Task: estimate the HSE result for the (010) surface plane of AlN6Sc5 (No. 65) (film 6.6 angstroms in thickness).
Answer: surface formation energy 1.15 J/m2

Task: estimate the HISS result for the (001) surface of NaGaAs (C2/m) (21.3 Å film) (remark: doubtful: it includes the strain energy of another functional's geometry).
Answer: surface formation energy 0.23 J/m2

Task: estimate the r2SCAN+SOC result for the (11-20) surface plane of Sc2Zn2Zr3 (No. 160) (film 11.9 angstroms in thickness) (remark: doubtful: it includes the strain energy of another functional's geometry).
Answer: surface formation energy 1.55 J/m2

Task: estimate the MACE-MPA-0 (machine-learned potential) result for the (111) surface of Ti6Ga2O (Fm-3m) (4.6 Å film).
Answer: surface formation energy 2.03 J/m2

Q: What does MACE-MPA-0 (machine-learned potential) give for the (10-10) surface plane of D019 AlNi3 (film 8.7 angstroms in thickness)?
A: The surface formation energy is 2.19 J/m2.

Task: estimate the WC result for the (10-10) surface plane of HfSiTi (No. 189) (film 18.0 angstroms in thickness) (remark: doubtful: it includes the strain energy of another functional's geometry).
Answer: surface formation energy 2.56 J/m2

Task: estimate the r2SCAN+D3(BJ)+SOC result for the (010) surface plane of AgHg2InS4 (No. 8) (film 4.1 angstroms in thickness) (remark: doubtful: it includes the strain energy of another functional's geometry).
Answer: surface formation energy 0.35 J/m2

Task: estimate the r2SCAN+SOC result for the (010) surface plane of GaNiV4 (No. 65) (film 12.4 angstroms in thickness) (remark: doubtful: it includes the strain energy of another functional's geometry).
Answer: surface formation energy 3.51 J/m2

Task: estimate the r²SCAN result for the (001) surface plane of GeNbNi (No. 139) (film 6.4 angstroms in thickness).
Answer: surface formation energy 2.09 J/m2

Q: What does PET-MAD-S 1.6 (machine-learned potential) give for the (311) surface of NbIr3 (Pm-3m) (3.5 Å film)?
A: The surface formation energy is 3.27 J/m2.

Q: What does BEEF-vdW give for the (100) surface plane of Ag7In3 (No. 12) (film 21.9 angstroms in thickness) (remark: doubtful: it includes the strain energy of another functional's geometry)?
A: The surface formation energy is 0.59 J/m2.

Q: What does HSE give for the (110) surface plane of Al4CuIr5 (No. 123) (film 4.2 angstroms in thickness) (remark: doubtful: it includes the strain energy of another functional's geometry)?
A: The surface formation energy is 2.50 J/m2.

Q: What does r2SCAN+D4 give for the (11-20) surface plane of AlAs4BGa2 (No. 160) (film 3.9 angstroms in thickness)?
A: The surface formation energy is 0.60 J/m2.

Task: estimate the DFT-LDA result for the (0001) surface of TaW2Mo2 (R-3m) (13.7 Å film) (remark: doubtful: it includes the strain energy of another functional's geometry).
Answer: surface formation energy 3.46 J/m2

Q: What does HSE give for the (010) surface plane of Ag5Au6Sn (No. 12) (film 13.1 angstroms in thickness) (remark: doubtful: it includes the strain energy of another functional's geometry)?
A: The surface formation energy is 0.91 J/m2.

Task: estimate the GGA-PBEsol result for the (11-20) surface of Mn3N (P-6m2) (6.4 Å film) (remark: doubtful).
Answer: surface formation energy 3.65 J/m2

Task: estimate the HSE result for the (0001) surface plane of Ni2Ti2Zn3 (No. 166) (film 12.4 angstroms in thickness) (remark: doubtful: it includes the strain energy of another functional's geometry).
Answer: surface formation energy 1.26 J/m2

Q: What does HSE12s give for the (100) surface plane of MgNi2Si2 (No. 139) (film 9.5 angstroms in thickness) (remark: doubtful: it includes the strain energy of another functional's geometry)?
A: The surface formation energy is 1.35 J/m2.

Q: What does vdW-DF3-opt2 give for the (100) surface of CsAlH2 (Cmcm) (11.9 Å film) (remark: doubtful: it includes the strain energy of another functional's geometry)?
A: The surface formation energy is 0.39 J/m2.

Q: What does MACE-MPA-0 (machine-learned potential) give for the (001) surface plane of Co5Ga6Mn (No. 71) (film 6.0 angstroms in thickness)?
A: The surface formation energy is 1.44 J/m2.

Task: estimate the r2SCAN+SOC result for the (110) surface of ScW (P4/nmm) (9.1 Å film) (remark: doubtful: it includes the strain energy of another functional's geometry).
Answer: surface formation energy 1.84 J/m2

Q: What does DFT-LDA give for the (110) surface of ScHfCo2 (P4/mmm) (4.4 Å film) (remark: doubtful: it includes the strain energy of another functional's geometry)?
A: The surface formation energy is 2.06 J/m2.

Q: What does HSE give for the (110) surface plane of rock salt GaTe (No. 225) (film 10.2 angstroms in thickness) (remark: doubtful: it includes the strain energy of another functional's geometry)?
A: The surface formation energy is 0.39 J/m2.

Task: estimate the PET-OMat-S (machine-learned potential) result for the (110) surface plane of full-Heusler Co2GaMn (film 6.0 angstroms in thickness).
Answer: surface formation energy 2.13 J/m2

Task: estimate the HSE result for the (100) surface plane of β-BiFeO3 (No. 62) (film 11.1 angstroms in thickness) (remark: not the ground state).
Answer: surface formation energy 0.64 J/m2

Q: What does GGA-PBEsol give for the (10-10) surface plane of CoPt5 (No. 189) (film 8.2 angstroms in thickness)?
A: The surface formation energy is 2.30 J/m2.

Q: What does DFT-LDA give for the (100) surface of Y2Pd2Cu3 (C2/m) (13.3 Å film) (remark: doubtful: it includes the strain energy of another functional's geometry)?
A: The surface formation energy is 1.69 J/m2.

Q: What does DFT-LDA give for the (11-20) surface plane of CdInSSb (No. 160) (film 8.8 angstroms in thickness) (remark: doubtful: it includes the strain energy of another functional's geometry)?
A: The surface formation energy is 0.37 J/m2.

Task: estimate the GGA-PBEsol result for the (001) surface plane of Br3InMg (No. 62) (film 15.1 angstroms in thickness).
Answer: surface formation energy 0.08 J/m2

Q: What does DFT-LDA give for the (001) surface of InSnI3 (C2/m) (11.6 Å film) (remark: doubtful: it includes the strain energy of another functional's geometry)?
A: The surface formation energy is 0.12 J/m2.

Q: What does mBEEF give for the (101) surface plane of Ga5PdRh4 (No. 123) (film 11.6 angstroms in thickness) (remark: doubtful: it includes the strain energy of another functional's geometry)?
A: The surface formation energy is 1.87 J/m2.

Task: estimate the MACE-MPA-0 (machine-learned potential) result for the (10-10) surface plane of Ca2RhZn3 (No. 194) (film 4.6 angstroms in thickness).
Answer: surface formation energy 0.69 J/m2